With MS0, we obtain for Zn2Cd3In2S8 (space group F222) (remark: doubtful: it includes the strain energy of another functional's geometry) a mixing energy relative to Zn₅In₂S₈ and Cd₅In₂S₈ in the I4̄m2 structure of 6.844 meV per atom.